Computed values

When the reaction GeCl2(g) → GeCl2* (addition to dangling bonds; the Ge atom bridges the two sites) at the two atoms of one dimer (bare Si and bare Si) on clean silicon (001) surface with a 2×1 reconstruction (2.36 nm² cell) is calculated with r²SCAN+rVV10 (remark: this method missed its lab check on barriers; no saddle was found), the E_a (relative to the path's starting point) is 0.00 eV.

When the etch step (*O)3Si(CH3) + HF(g) + NH3(g) → (*O)2SiF(CH3) + *OH + NH3(g) (HF breaking the Si-O back bond, with NH3 as the proton's relay) on amorphous SiO₂ with a surface Si-CH₃ density of 4.1 nm⁻² (at the Si that starts bonded to O at 1.62, O at 1.64, O at 1.67 and C at 1.85 Å, whose 1.62 Å bond breaks, 1.45 nm² cell) is calculated with HSE06-D3(BJ)//r²SCAN+rVV10 with a CCSD(T) cluster correction (remark: r2SCAN+rVV10 missed its lab check on barriers; may include the release of crowding strain; one patch of a glass that a learned potential made; one site of one small amorphous model), the activation energy from the adsorbed state is 0.69 eV, the TS energy relative to isolated reactants is -0.27 eV and the reverse activation energy relative to the adsorbed products is 0.27 eV.